Computed values

We ran DFT-HSE06 on the oxygen vacancy with an added fluorine atom near the interface of orthorhombic Hf0.5Zr0.5O2(100) deposited on amorphous SiO2 (orthorhombic Hf0.5Zr0.5O2 side, distance to interface 2 = 1.8 Å) (remark: one site in one model; shallow levels aren't counted) and found that its stable charge across the gap of orthorhombic Hf0.5Zr0.5O2 is 1 e.